Simulation summary

Mg2CdTeO6 (R3) by r²SCAN → lowest zone-center optical phonon frequency (negative if imaginary) 114.9 cm⁻¹, one-third of the trace of the high-frequency dielectric tensor 3.632, mean long-wavelength refractive index 1.906, extraordinary minus ordinary refractive index -0.007
ordered Cd2Sn0.5Ge0.5O4 (C2/m) by r²SCAN → lowest zone-center optical phonon frequency (negative if imaginary) 63.37 cm⁻¹
MgAl (P4/mmm) by GGA-PBEsol → lowest zone-center optical phonon frequency (negative if imaginary) 204.1 cm⁻¹
Sc2GeTe (P63/mmc), +3.6% uniaxial strain along [11-20], other dimensions held by GGA-PBEsol → lowest zone-center optical phonon frequency (negative if imaginary) 74.23 cm⁻¹
Al3N2As (I-4m2), fixed Al3N2P cell by GGA-PBEsol → lowest zone-center optical phonon frequency (negative if imaginary) 127.2 cm⁻¹
ordered Ti2Sn0.5Ge0.5AsTe2 (I-42m) by rVV10 → lowest zone-center optical phonon frequency (negative if imaginary) 66.20 cm⁻¹
ZrIn3 (I4/mmm), +2.4% biaxial (001) strain at constant perpendicular cell length by GGA-PBEsol → lowest zone-center optical phonon frequency (negative if imaginary) 71.28 cm⁻¹
Sn6SiC (P3m1), (0001) in-plane biaxial strain of +0.75% by PET-OMat-S (machine-learned potential) → lowest zone-center optical phonon frequency (negative if imaginary) 15.27 cm⁻¹
SnSe2 (I-42d) by r²SCAN → lowest zone-center optical phonon frequency (negative if imaginary) 43.65 cm⁻¹
TaMo5Pt2 (P-4m2) by PET-OMat-S (machine-learned potential) → lowest zone-center optical phonon frequency (negative if imaginary) 72.68 cm⁻¹
ordered Ba0.5Ca0.5ZnSi (P-3m1), fixed BaCaZn2Ge2 cell by HSE06 → lowest zone-center optical phonon frequency (negative if imaginary) 81.69 cm⁻¹
CdMg3S2Te2 (Pm) by r²SCAN → lowest zone-center optical phonon frequency (negative if imaginary) 43.63 cm⁻¹
HfTi2O (Cmmm) by HSE06 → lowest zone-center optical phonon frequency (negative if imaginary) 148.3 cm⁻¹
Ca4La4IrRu (I4/mmm), +1% biaxial strain in the (001) plane by HSE06 → lowest zone-center optical phonon frequency (negative if imaginary) -48.87 cm⁻¹
CrMn2Pd (Fm-3m) by LDA (remark: doubtful) → lowest zone-center optical phonon frequency (negative if imaginary) 193.0 cm⁻¹
Sr2TaO4 (I4/mmm), at 2 GPa by r²SCAN → lowest zone-center optical phonon frequency (negative if imaginary) 100.9 cm⁻¹